Computed values

Crystal	Space group	Case	Method	Result
La₂Ba₂O₅	No. 14	-	DFT (r2SCAN)	theoretical band gap 4.33 eV
Al₄In₂N₅Sb	No. 156	-	DFT-PBEsol	average volume per atom 14.3 Å³/atom
Mo₃VB₄	No. 36	Cmc21 chemical order, 50% hetero-pairs	r2SCAN-L	electronic density of states near the Fermi level (within about 0.4 eV) 0.529 states/eV per atom
Li2Lu2Pd2SnSi	R3m	on the lattice of Li2Lu2Pd2SiGe	DFT (r2SCAN)	direction-averaged hole mass mh (harmonic mean) 0.228 m_0; G_VRH 60.48 GPa; VRH Young's modulus 156.7 GPa; stiffness matrix element C11 225.1 GPa; stiffness matrix element C12 87.82 GPa